First-principles data

- Mg solute at the (20-21)[1-210] symmetrical tilt grain boundary in hcp Ru, solute on the Ru site 1.3 Å away from the interface plane, boundary area of 0.72 nm² per solute atom: r2SCAN meta-GGA (remark: this method missed its lab check) segregation energy ΔE$_{seg}$ from a bulk Ru substitutional site (negative if bound) -0.46 eV